{"compound": "zincblende GeSi", "system": "C atom occupying a Si lattice site, ordered model, neutral", "method": "HSE06 (partly with r2SCAN force constants) + T-matrix and Boltzmann transport", "remark": "the same calculation in r2SCAN missed its lab check; the real, disordered material conducts heat much less well", "concentration of defects at which the phonon thermal conductivity at 300 K falls by 10% [cm⁻³]": 1.8e+19, "concentration of defects at which the phonon thermal conductivity at 300 K falls by 50% [cm⁻³]": 3.6e+20}
{"compound": "wurtzite AlN", "space_group": "P6₃mc", "system": "interstitial Na atom, charge +1, no free-carrier scattering, averaged over directions", "method": "PBEsol (partly with r2SCAN force constants) + T-matrix and Boltzmann transport", "remark": "the same calculation in r2SCAN missed its lab check on dopants that give free carriers; the defect's scattering is probably a little low", "concentration of defects at which the phonon thermal conductivity at 300 K falls by 10% [cm⁻³]": 1.2e+19, "concentration of defects at which the phonon thermal conductivity at 300 K falls by 50% [cm⁻³]": 1.9e+20}
{"compound": "beta-SiC", "system": "In atom occupying a Si lattice site, charge -1, no free-carrier scattering", "method": "r2SCAN + T-matrix and Boltzmann transport", "remark": "this method missed its lab check on dopants that give free carriers; the defect's scattering is probably a little low; may not be converged in the phonon mesh", "concentration of defects at which the phonon thermal conductivity at 300 K falls by 10% [cm⁻³]": 1.8e+18, "concentration of defects at which the phonon thermal conductivity at 300 K falls by 50% [cm⁻³]": 5.9e+19}
{"compound": "zincblende GaAs", "space_group": "F4̄3m", "system": "Fe atom occupying a Ga lattice site, neutral, 5 unpaired electrons", "method": "PBEsol (partly with r2SCAN force constants) + T-matrix and Boltzmann transport", "remark": "the same calculation in r2SCAN missed its lab check; leaves out scattering by the defect's spin or reorientation; the change in the bonds probably reaches beyond the atoms calculated", "concentration of defects at which the phonon thermal conductivity at 300 K falls by 10% [cm⁻³]": 4.4e+19, "concentration of defects at which the phonon thermal conductivity at 300 K falls by 50% [cm⁻³]": 6.5e+20}
{"compound": "BN", "space_group": "F4̄3m", "system": "F atom occupying a N lattice site, neutral", "method": "r2SCAN + T-matrix and Boltzmann transport", "remark": "this method missed its lab check; rough, as a distortion around the defect is nearly unstable", "concentration of defects at which the phonon thermal conductivity at 300 K falls by 10% [cm⁻³]": 4e+18, "concentration of defects at which the phonon thermal conductivity at 300 K falls by 50% [cm⁻³]": 6e+19}
{"compound": "sapphire (Al₂O₃)", "system": "interstitial Na atom, charge +1, no free-carrier scattering, averaged over directions", "method": "HSE06 (partly with r2SCAN force constants) + T-matrix and Boltzmann transport", "remark": "the same calculation in r2SCAN missed its lab check on dopants that give free carriers; the defect's scattering is probably a little low", "concentration of defects at which the phonon thermal conductivity at 300 K falls by 10% [cm⁻³]": 6.8e+19}
{"compound": "cubic diamond (C)", "system": "interstitial Mo atom, neutral", "method": "HSE06 (partly with r2SCAN force constants) + T-matrix and Boltzmann transport", "remark": "the same calculation in r2SCAN missed its lab check; from a small supercell, whose images affect the defect strongly", "concentration of defects at which the phonon thermal conductivity at 300 K falls by 10% [cm⁻³]": 8.2e+17, "concentration of defects at which the phonon thermal conductivity at 300 K falls by 50% [cm⁻³]": 1.2e+19}
{"compound": "zinc-blende InP", "space_group": "F-43m", "system": "C on P's site, charge -1, no free-carrier scattering", "method": "HSE06 (partly with r2SCAN force constants) + T-matrix and Boltzmann transport", "remark": "the same calculation in r2SCAN missed its lab check on dopants that give free carriers; the defect's scattering is probably a little low", "concentration of defects at which the phonon thermal conductivity at 300 K falls by 10% [cm⁻³]": 1.5e+19, "concentration of defects at which the phonon thermal conductivity at 300 K falls by 50% [cm⁻³]": 2.3e+20}
{"compound": "zinc-blende InAs", "space_group": "F-43m", "system": "P on As's site, neutral", "method": "PBEsol (partly with r2SCAN force constants) + T-matrix and Boltzmann transport", "remark": "the same calculation in r2SCAN missed its lab check; the host's gap nearly or wholly closes in this functional", "concentration of defects at which the phonon thermal conductivity at 300 K falls by 10% [cm⁻³]": 1e+20}
{"compound": "ZnInGaO₄", "space_group": "R3m", "system": "Li atom occupying a Zn lattice site, ordered model, charge -1, no free-carrier scattering, averaged over directions", "method": "r2SCAN + T-matrix and Boltzmann transport", "remark": "this method missed its lab check on dopants that give free carriers; the defect's scattering is probably a little low; the real, disordered material conducts heat much less well", "concentration of defects at which the phonon thermal conductivity at 300 K falls by 10% [cm⁻³]": 1e+20}
{"compound": "c-BP", "system": "Si atom occupying a B lattice site, charge +1, no free-carrier scattering", "method": "PBEsol (partly with r2SCAN force constants) + T-matrix and Boltzmann transport", "remark": "the same calculation in r2SCAN missed its lab check on dopants that give free carriers", "concentration of defects at which the phonon thermal conductivity at 300 K falls by 10% [cm⁻³]": 7e+18, "concentration of defects at which the phonon thermal conductivity at 300 K falls by 50% [cm⁻³]": 1.6e+20}
{"compound": "B3 AlAs", "system": "interstitial O atom, charge -2, no free-carrier scattering", "method": "HSE06 (partly with r2SCAN force constants) + T-matrix and Boltzmann transport", "remark": "the same calculation in r2SCAN missed its lab check on dopants that give free carriers; the defect's scattering is probably a little low", "concentration of defects at which the phonon thermal conductivity at 300 K falls by 10% [cm⁻³]": 2.8e+18, "concentration of defects at which the phonon thermal conductivity at 300 K falls by 50% [cm⁻³]": 3.8e+19}
{"compound": "rutile SnO₂", "system": "Au atom occupying a Sn lattice site, charge +1, no free-carrier scattering, averaged over directions", "method": "HSE06 (partly with r2SCAN force constants) + T-matrix and Boltzmann transport", "remark": "the same calculation in r2SCAN missed its lab check on dopants that give free carriers; the defect's scattering is probably a little low", "concentration of defects at which the phonon thermal conductivity at 300 K falls by 10% [cm⁻³]": 6.2e+19, "concentration of defects at which the phonon thermal conductivity at 300 K falls by 50% [cm⁻³]": 8.7e+20}
{"compound": "beta-Si3N4", "space_group": "P63/m", "system": "V on Si's site, charge -1, 2 unpaired electrons, no free-carrier scattering, averaged over directions", "method": "r2SCAN + T-matrix and Boltzmann transport", "remark": "this method missed its lab check on dopants that give free carriers; the defect's scattering is probably a little low; leaves out scattering by the defect's spin or reorientation; this method makes the pure crystal's conductivity far too high; a defect's relative effect may be much too large", "concentration of defects at which the phonon thermal conductivity at 300 K falls by 10% [cm⁻³]": 3.9e+18, "concentration of defects at which the phonon thermal conductivity at 300 K falls by 50% [cm⁻³]": 5.9e+19}
{"compound": "bixbyite In₂O₃", "system": "Er atom occupying an In lattice site, C2-symmetric In site, neutral", "method": "r2SCAN + T-matrix and Boltzmann transport", "remark": "this method missed its lab check", "concentration of defects at which the phonon thermal conductivity at 300 K falls by 10% [cm⁻³]": 2.7e+20}
{"compound": "alpha-Ga₂O₃", "space_group": "R3̄c", "system": "Mg atom occupying a Ga lattice site, charge -1, no free-carrier scattering, averaged over directions", "method": "PBEsol (partly with r2SCAN force constants) + T-matrix and Boltzmann transport", "remark": "the same calculation in r2SCAN missed its lab check on dopants that give free carriers; the defect's scattering is probably a little low", "concentration of defects at which the phonon thermal conductivity at 300 K falls by 10% [cm⁻³]": 3.9e+20}
{"compound": "monoclinic HfO2", "space_group": "P21/c", "system": "interstitial Ni, charge +2, no free-carrier scattering, averaged over directions", "method": "PBEsol (partly with r2SCAN force constants) + T-matrix and Boltzmann transport", "remark": "the same calculation in r2SCAN missed its lab check on dopants that give free carriers; the defect's scattering is probably a little low; the host's anharmonic force constants fit less well than usual", "concentration of defects at which the phonon thermal conductivity at 300 K falls by 10% [cm⁻³]": 6.7e+19}
{"compound": "wurtzite ZnO", "space_group": "P6₃mc", "system": "B atom occupying a Zn lattice site, charge +1, no free-carrier scattering, averaged over directions", "method": "HSE06 (partly with r2SCAN force constants) + T-matrix and Boltzmann transport", "remark": "the same calculation in r2SCAN missed its lab check on dopants that give free carriers; the defect's scattering is probably a little low", "concentration of defects at which the phonon thermal conductivity at 300 K falls by 10% [cm⁻³]": 2.8e+19, "concentration of defects at which the phonon thermal conductivity at 300 K falls by 50% [cm⁻³]": 3.7e+20}
{"compound": "wurtzite GaN", "space_group": "P6₃mc", "system": "As atom occupying a N lattice site, neutral, averaged over directions", "method": "PBEsol (partly with r2SCAN force constants) + T-matrix and Boltzmann transport", "remark": "the same calculation in r2SCAN missed its lab check", "concentration of defects at which the phonon thermal conductivity at 300 K falls by 10% [cm⁻³]": 6.8e+18, "concentration of defects at which the phonon thermal conductivity at 300 K falls by 50% [cm⁻³]": 1.1e+20}
{"compound": "wurtzite BeO", "system": "Ge atom occupying a Be lattice site, charge +2, no free-carrier scattering, averaged over directions", "method": "PBEsol (partly with r2SCAN force constants) + T-matrix and Boltzmann transport", "remark": "the same calculation in r2SCAN missed its lab check on dopants that give free carriers; the defect's scattering is probably a little low", "concentration of defects at which the phonon thermal conductivity at 300 K falls by 10% [cm⁻³]": 5.6e+18, "concentration of defects at which the phonon thermal conductivity at 300 K falls by 50% [cm⁻³]": 7e+19}